Simulation summary

BEEF-vdW on rescaled rev-vdW-DF2 geometries predicts that Mo in place of one Ti atom 0.4 Å below the Si/Ti-terminated TiSi(210) surface (axes b < c < a) (remark: the same calculation in rev-vdW-DF2 missed its lab check on pure metals) has a substitution energy (Mo taken from solid Mo, Ti returned to solid Ti) of 0.68 eV and a segregation energy (from the like site 5.1 Å deep, negative if this site is favored) of -0.17 eV. PBEsol gives hafnium-doped wurtzite AlN (6.25% of the cation sites) with 2.08% compensating cation vacancies ((0001) film at +3% biaxial strain, one quasi-random Al44Hf3N48 cell, lowest unconstrained path found for polarization reversal in 48 formula units) (remark: not checked against measurements) a switching barrier of 63.6 meV per formula unit. r2SCAN on HSE06 geometries predicts that the point defect Se_O in beta-gallium(III) oxide (charge +3, spin 1/2, on the O site with 3 Ga at a mean 1.91 Å, about C1 symmetry, nucleus: O with 3 Ga at 1.87 to 2.00 Å, 2.57 Å from the atom with the most spin) (remark: this charge is never the stable one; in a test radical the isotropic part was over 25% off the all-electron value) has an isotropic ¹⁷O hyperfine coupling a of -53.0 MHz and an axial ¹⁷O hyperfine coupling b (A∥ = a + 2b) of -25.3 MHz. DD-PBE0 on HSE06 geometries gives Pt on Ga's site in wurtzite GaN [P63mc] (charge -1, spin 1, about C3v symmetry, nucleus: Pt with 4 N at 2.09 to 2.18 Å, part of the defect and with the most spin) (remark: transition-metal guests' couplings missed their lab check; the orbital term is left out, and may be large) an axial ¹⁹⁵Pt hyperfine coupling b (A∥ = a + 2b) of -83.6 MHz. r2SCAN gives a Mg dopant on a Si site neighboring a vanadium dopant on a Si site in 4H-silicon carbide [P63mc, hexagonal] (4H polytype, charge -2, C1 symmetry, local vibrational mode: the 4th highest of 4, mostly of atoms other than the defect's Mg, in a phonon gap) (remark: its lab check passed, but had no case like this) a harmonic wavenumber of 663 cm-1, a harmonic wavenumber (²⁶Mg in place of ²⁴Mg at the defect's Mg) of 661 cm-1 and a harmonic wavenumber (¹³C in place of ¹²C at a C 2.10 Å from the defect's Mg) of 648 cm-1. transition-state theory on HSE06-D3(BJ)//r2SCAN+rVV10 with a ωB97M-V cluster correction gives the reaction P(SiH3)3(g) + Cl* → P(SiH3)2* + SiH3Cl(g) (exchange with a surface group; the two bonds swap partners) at a surface Si atom on Cl-covered Si(001)-2×1 (2.36 nm² cell) (remark: not checked against measurements) a log10 of the rate constant of crossing the barrier in s⁻¹ (from the adsorbed state, 800 °C) of 3.0 and a log10 of the rate constant of crossing the barrier in s⁻¹ (from the adsorbed state, 1000 °C) of 4.0. r2SCAN with a full core hole gives an O atom (neighbours Ga at 1.86 Å (which has 4 O), In at 2.09 Å (5 O), In at 2.22 Å (5 O); 2.57 Å from the defect) at an O vacancy (charge 0; the missing O was bonded to 3 In and 1 Ga; nearest metals Ga at 1.6 Å, In at 2.0 Å, In at 2.3 Å, In at 2.7 Å and Ga at 3.4 Å) in a-In-Ga-O (cation ratio In:Ga = 3:1) (remark: such values missed their lab check; a learned potential made the glass; it may ionize in a larger cell) a shift of the onset of the O K-edge absorption (relative to the same atom without the defect) of -0.43 eV and a shift of the centroid of the O K-edge absorption (relative to the same atom without the defect) of -0.08 eV. harmonic transition-state theory on RPBE//rev-vdW-DF2 gives bond cleavage in CH3CH2OH* to yield CH3CHOH* and H* on Mo(110) with an acetylacetonate adlayer of 2.3 ligands nm⁻² (1.75 nm² cell, acac: acetylacetonate) (remark: the layer has a lower arrangement that the search missed; the reactant is unbound in this method, so this means little) a log10 of the forward rate constant in s⁻¹ (200 °C) of 0.2, a log10 of the forward rate constant in s⁻¹ (300 °C) of 2.3 and a log10 of the forward rate constant in s⁻¹ (400 °C) of 3.9. ωB97M-V/C-PCM//B3LYP-D4 predicts that the reaction of H3PO4 with the zirconium silicate model compound Zr(OSiH3)2(OH)-OSiH3 to break the Zr–O bond under aqueous conditions (3 further explicit waters, etchant at 1 mol/L, a path on which the metal first binds the new group) (remark: this method missed its lab check; in ωB97M-V/SMD it lies below a neighboring minimum, so is no barrier from that side; includes the metal's uptake of water; the metal may hold too few waters; forms with a further bridge, which can be much lower, were left out) has a Gibbs energy of the second transition state relative to the separated reactants (H transfer, 25 °C) of -65.8 kJ/mol. PBEsol on rescaled r2SCAN geometries gives an added oxygen atom in amorphous Ru50Zr50 (in one cell, at the most stable site, with nearby atoms Zr 2.08, Zr 2.08, Zr 2.15, Zr 2.40, Zr 2.47 Å away, without zero-point energy) (remark: not checked against measurements; a learned potential made the glass) a solution energy at the most stable site (per atom, from triplet O2 gas) of -4.64 eV. RPBE//rev-vdW-DF2 gives the reaction cyclo[CH(SiCl3)CHCHCHCH]* → (Cp)* + SiCl3* on Si-terminated HfSi(210) (axes b < c < a) (remark: not checked against measurements) a reaction energy (each species adsorbed separately) of -1.83 eV. B2GP-PLYP-D3(BJ)//ωB97X-D3(BJ) predicts that the gas-phase dissociative electron attachment e⁻ + WO2(OtBu)2 → WO2(OtBu) + OtBu⁻ (remark: not checked against measurements) has a thermochemical threshold energy at 0 K of 3.20 eV. rev-vdW-DF2 gives the reaction AlH(CH3)2* → AlH(CH3)* + CH3* on Al-terminated θ-CuAl2(001) precovered with 1.1 iPr-amd per nm² (1.83 nm² cell, iPr-amd: N,N'-diisopropylacetamidinate) a Al-C distance in the transition state (breaking bond) of 2.62 Å, a magnitude of the transition state's imaginary frequency (rigid slab) of 95 cm-1, a net Bader charge on the adsorbate in the transition state of -0.55 e and a zero-point correction to the forward barrier of 0.00 eV. PBEsol on HSE06 geometries gives F on O's site next to N on O's site in alpha-Al2O3 [R-3c] (charge +1, spin 1/2, about C1 symmetry, nucleus: F with 3 Al at 1.89 to 2.16 Å, part of the defect, 2.66 Å from the atom with the most spin) (remark: in a test radical the isotropic part was over 25% off the all-electron value) an isotropic ¹⁹F hyperfine coupling a of -13.0 MHz and an axial ¹⁹F hyperfine coupling b (A∥ = a + 2b) of 2.78 MHz. transition-state theory on HSE06-D3(BJ)//r2SCAN+rVV10 predicts that the reaction SiH4(g) → SiH3* + H* (dissociative adsorption; SiH3 goes to the As atom and H to the Ga atom) at two top atoms that face each other across a trough (bare Ga and bare As) on clean GaAs(110) (1.35 nm² cell) (remark: r2SCAN+rVV10 missed its lab check on barriers) has a log10 of the rate of crossing the barrier in s⁻¹ (from the gas at 1 Torr, per free site, 400 °C) of 1.5, a log10 of the rate of crossing the barrier in s⁻¹ (from the gas at 1 Torr, per free site, 550 °C) of 1.6, a log10 of the rate of crossing the barrier in s⁻¹ (from the gas at 1 Torr, per free site, 700 °C) of 1.7, a log10 of the rate constant of crossing the barrier in s⁻¹ (from the adsorbed state, 400 °C) of 7.6, a log10 of the rate constant of crossing the barrier in s⁻¹ (from the adsorbed state, 550 °C) of 8.2 and a log10 of the rate constant of crossing the barrier in s⁻¹ (from the adsorbed state, 700 °C) of 8.6. HISS predicts that an N dangling bond (backed by two Si) with added H near the interface of Si3N4 on the polar faces of GaN (5.4 Å into the amorphous Si3N4 from interface 1, the Ga face, (0001), of GaN against Si3N4) (remark: one site in one model; a lower structure may be missing; not checked against measurements) has a binding energy (positive if bound) relative to a free H atom (Fermi level at mid-gap of GaN) of 4.90 eV and a binding energy (positive if bound) relative to a free H atom (Fermi level at the CBM of GaN) of 3.05 eV. HSE06 on r2SCAN geometries predicts that an O atom (bonded to 1 Ga and 3 Zn; 2.84 Å from the defect) at an O vacancy with one H 2.1 Å away (charge -1; as H on metal; the missing O was bonded to 1 Ga and 2 Zn; the metals nearest to the vacant site are Ga at 1.5 Å, Zn at 1.6 Å, Zn at 1.9 Å, Ga at 3.3 Å and Zn at 3.4 Å) in amorphous In-Ga-Zn-O (In:Ga:Zn = 1:1:4) (remark: such values missed their lab check; a learned potential made the glass; it may ionize in a larger cell; metals trap two of the electrons, and in HSE06 such forms are almost never as stable as charge +1) has a quadrupole coupling C_Q of ¹⁷O of 1.88 MHz. r2SCAN gives hydrogen interstitial near the heterointerface of an amorphous La2O3 film on amorphous SiO2 (3.5 Å into the amorphous SiO2 from interface 2, bonded to 1 O at charge +1, bonded to 1 Si at charge -1) (remark: one site in one model; one charge is only metastable; includes a wider rearrangement of the stack; the same calculation in HSE06 missed its lab check) a transition level above valence band of amorphous La2O3 (+1/0) of 3.89 eV. PBEsol gives the band of the C-C stretch of CH3 bonded to C (2 modes per cell) at the reacting site after the step ZnEt* → Zn* + Et* (earlier: ZnEt2 dissociates at its bond to Et) on bare Ir(111) (1.0 nm² cell) (remark: such values missed their lab check in r2SCAN+rVV10; the product may have lower forms) a harmonic wavenumber (intensity-weighted mean) of 1023 cm-1. rev-vdW-DF2//r2SCAN+rVV10 gives the etch step (*N)2(*NH)TiF + HF(g) → (*N)2TiF2···*NH2 (HF adding across the Ti-N back bond (to *NH); Ti in place of the reacting Si atom) on β-Si3N4(0001) with NH2 and NH coverages of 6.0 and 6.0 nm⁻² (1.50 nm² cell) (remark: r2SCAN+rVV10 missed its lab check on barriers) an activation barrier (from the adsorbed state) of 0.69 eV, a transition-state energy (relative to the separated reactants) of 0.00 eV and a reverse barrier of 0.88 eV. r2SCAN on HSE06 geometries predicts that Hf_Zr-O_i in monoclinic zirconium dioxide (charge -1, spin 1/2, about C1 symmetry, nucleus: O with 2 O at 2.04 to 2.33 Å and 3 Zr at 2.11 to 2.35 Å, part of the defect and with the most spin) (remark: this charge is never the stable one) has a quadrupole coupling eQVzz/h of ¹⁷O of -8.07 MHz and a net spin on the atom (in its Voronoi cell) of 0.577 electrons. r2SCAN gives an O atom (bonded to 4 In at 2.12 to 2.28 Å) in amorphous In-Ga-Zn-O (In:Ga:Zn = 4:1:1) (defect-free, quenched sample 7) (remark: such values missed their lab check; a learned potential made the glass) a quadrupole coupling C_Q of ¹⁷O of 1.95 MHz and a field-gradient asymmetry η of 0.66. PBEsol on HSE06 geometries predicts that Li_Zn-S_O in wurtzite zinc(II) oxide (charge 0, spin 1/2, about Cs symmetry, nucleus: O with 1 Li at 1.87 Å and 3 Zn at 1.94 to 1.95 Å, 3.19 Å from the atom with the most spin, mean of 2 alike) (remark: this charge is never the stable one) has an isotropic ¹⁷O hyperfine coupling a of -5.30 MHz, an axial ¹⁷O hyperfine coupling b (A∥ = a + 2b) of -8.12 MHz, a quadrupole coupling eQVzz/h of ¹⁷O of 2.93 MHz and a net spin on the atom (in its Voronoi cell) of 0.051 electrons. transition-state theory on HSE06-D3(BJ)//r2SCAN+rVV10 with a ωB97M-V cluster correction gives the etch step (*O)SiF3 + HF(g) + NH3(g) → *OH + NH3(g) + SiF4(g) (HF breaking the last Si-O back bond, with NH3 as the proton's relay; once the site has reacted with 2 HF) on α-cristobalite SiO2(101) surface with 4.9 NH2 groups per nm² (1.63 nm² cell) (remark: r2SCAN+rVV10 missed its lab check on barriers; the products lie above the transition state; the surface is metastable, as it has a lower form) a log10 of the rate constant of crossing the barrier in s⁻¹ (from an intermediate, 25 °C) of 1.7, a log10 of the rate constant of crossing the barrier in s⁻¹ (from an intermediate, 250 °C) of 6.8 and a log10 of the rate constant of crossing the barrier in s⁻¹ (from an intermediate, 600 °C) of 9.5. rev-vdW-DF2 predicts that the reaction CH3OH* → CH3* + OH* on Ru(0001) precovered with 3.1 Me-amd per nm² (1.59 nm² cell, Me-amd: N,N'-dimethylacetamidinate) (remark: the barrier may be too low, as DFT didn't follow the whole path) has a C-O distance in the transition state (breaking bond) of 2.16 Å, a magnitude of the transition state's imaginary frequency (rigid slab) of 328 cm-1, a net Bader charge on the adsorbate in the transition state of -0.45 e and a zero-point correction to the forward barrier of -0.16 eV. PBE0-D3(BJ) on r2SCAN+rVV10 geometries gives the reaction Hf-O + H2S → Hf-SH + H-O of one molecule with one Hf-O bond in a-HfO2 (lowest found in a search over such bonds) (remark: the same calculation in r2SCAN+rVV10 missed its lab check on reaction energies; a learned potential made the glass; the search is unsure in glasses with a metal; the attacked bond doesn't fully break) a reaction energy (from the free gas and the empty glass, negative if favourable) of -0.13 eV. ωB97M-V//ωB97X-D3(BJ) predicts that the gas-phase oxidative addition MoHCp(CO)2 + H2 → MoH3Cp(CO)2 (remark: this method missed its lab check on transition metals' reaction enthalpies) has a reaction enthalpy at 298 K of -109.4 kJ/mol, a Gibbs energy of reaction at 100 °C and 1 bar of -62.9 kJ/mol, a Gibbs energy of reaction at 200 °C and 1 bar of -50.1 kJ/mol, a Gibbs energy of reaction at 300 °C and 1 bar of -37.2 kJ/mol and a Gibbs energy of reaction at 400 °C and 1 bar of -24.3 kJ/mol. r2SCAN predicts that the point defect Re_W in tungsten(VI) oxide (WO3) [P21/c, monoclinic] has a distance from the Re atom to its nearest neighbour, O (charge +1) of 1.73 Å and a displacement of the Re atom from the lattice site (charge +1) of 0.05 Å. PBEsol ΔSCF on r2SCAN+rVV10 geometries gives a B atom (bonded to 3 Cl, and to N of the surface) of intact adsorbed BCl3 on (10-10) surface of AlN with one NH2 group bound to each outermost aluminum atom and one hydrogen atom to each outermost nitrogen atom (coverage 1.08 per nm²) (remark: not checked against measurements) a core-level B 1s binding-energy shift (relative to B bonded to 3 Cl in gaseous BCl3) of -3.25 eV. r2SCAN ΔSCF gives an O atom (neighbours Ga at 1.83 Å (which has 4 O), Ga at 1.86 Å (5 O), In at 2.16 Å (6 O)) in a-In-Ga-O (cation ratio In:Ga = 1:1) (defect-free, quenched sample 6) (remark: not checked against measurements; a learned potential made the glass) a core-level O 1s binding-energy shift (relative to its element's mean in the defect-free film) of 0.35 eV. r2SCAN+rVV10 on rescaled PBEsol geometries gives a kink in the A step (close-packed, with a square microfacet) on the (111) surface of Ni [Fm-3m] (unreconstructed, from the vicinal (659) surface with kinks 8.6 Å apart and terraces 8.1 Å wide) (remark: this method missed its lab check) a kink formation energy of 175 meV, a mean distance between thermal kinks (estimated at 25 °C for independent kinks) of 110 nm, a mean distance between thermal kinks (estimated at 200 °C for independent kinks) of 9.2 nm and a mean distance between thermal kinks (estimated at 400 °C for independent kinks) of 2.8 nm. r2SCAN molecular dynamics gives the recoil ejection of GeHSiF3 from the surface of HF-modified H:Si0.5Ge0.5(100)-(2×1) (3.3 added HF/nm², originally one H per dimer atom) (kick along the outward normal to the group GeHSiF3 as a whole, which has 2 Ge-Ge bonds to the surface and whose Ge lies 3.13 Å below the highest atom, 1.22 nm² cell at 0 K, one trajectory after a recoil of 6.279 eV) a rise of the GeHSiF3 (at 19.3 fs) of 0.520 Å, a rise of the GeHSiF3 (at 40.3 fs) of 1.03 Å, a rise of the GeHSiF3 (at 64.3 fs) of 1.51 Å, a rise of the GeHSiF3 (at 95.8 fs) of 2.00 Å, a rise of the GeHSiF3 (at 143.8 fs) of 2.50 Å and a rise of the GeHSiF3 (at 224.8 fs) of 3.01 Å.